monoclinic Na2CrHf2Te6 (C2/m, no. 12) was studied in r²SCAN+rVV10, where its absolute value of the spin moment μ_S at the Cr site (SOC included) equals 3.60 Bohr magnetons and its net spin magnetisation including spin-orbit coupling equals 3.91 μB per formula unit.
monoclinic RbPuTiBr6 (Cc, no. 9) was studied in r²SCAN+U+rVV10, where its absolute value of the spin moment μ_S at the Pu site (SOC included) equals 4.68 Bohr magnetons, its absolute value of the spin moment μ_S at the Ti site (SOC included) equals 1.61 Bohr magnetons and its net spin magnetisation including spin-orbit coupling equals 6.86 μB per formula unit.
tetragonal TiIr2Cu (P4/mmm, no. 123) was studied in r2SCAN, where its absolute value of the spin moment μ_S at the Ir site (SOC included) equals 0.14 Bohr magnetons and its net spin magnetisation including spin-orbit coupling equals 0.29 μB per formula unit.
Within r²SCAN+rVV10, orthorhombic BaCaMnTe3 (Pnma, no. 62) is found to have an absolute value of the spin moment μ_S at the Mn site (SOC included) of 4.23 Bohr magnetons.
Within r²SCAN+rVV10, monoclinic Tl3Cr2SbSe6 (C2/m, no. 12) is found to have an absolute value of the spin moment μ_S at the Cr site (SOC included) of 2.99 Bohr magnetons and a net spin magnetisation including spin-orbit coupling of 5.98 μB per formula unit.
Within r2SCAN, tetragonal CuScTeO6 (P42nm, no. 102) is found to have an absolute value of the spin moment μ_S at the Cu site (SOC included) of 1.03 Bohr magnetons.
Within r2SCAN, tetragonal Sc2HfAs2 (P4/mbm, no. 127) is found to have an absolute value of the spin moment μ_S at the Sc site (SOC included) of 0.19 Bohr magnetons.
triclinic Li2NpMo2O10 (P-1, no. 2) was studied in r2SCAN, where its absolute value of the spin moment μ_S at the Np site (SOC included) equals 0.74 Bohr magnetons and its net spin magnetisation including spin-orbit coupling equals 0.93 μB per formula unit.